Computed values

[r²SCAN+rVV10] Te₂SeO₇ [Pmn2₁, orthorhombic]: mean phonon frequency (Te) = 176 cm-1, mean phonon frequency (Se) = 329 cm-1, mean phonon frequency (O) = 429 cm-1
[r²SCAN+U] SrNiSe₂O₈ [R3̄, rhombohedral], evaluated at temperature T = 300 K: lattice thermal conductivity within one 100 nm grain (a) = 1.6 W/(m K), lattice thermal conductivity within one 100 nm grain (b) = 1.6 W/(m K), lattice thermal conductivity within one 100 nm grain (c) = 1.2 W/(m K)
[r²SCAN] Sm₃BO₃S₃ [P1̄, triclinic]: vibrational free energy (50 K) = 63 meV/atom, vibrational free energy (100 K) = 61 meV/atom, vibrational free energy (200 K) = 48 meV/atom, vibrational free energy (298 K) = 26 meV/atom, vibrational free energy (600 K) = -76 meV/atom, vibrational free energy (1000 K) = -268 meV/atom
[r²SCAN + SOC] yavapaiite-type BaGeP₂O₈ [C2/m, monoclinic], electron transport: highest power factor over relaxation time (with a coefficient of at least 100 microvolt per K, 300 K) = 3.4 ×10¹⁰ W/(m K² s), highest power factor over relaxation time (with a coefficient of at least 100 microvolt per K, 600 K) = 19 ×10¹⁰ W/(m K² s)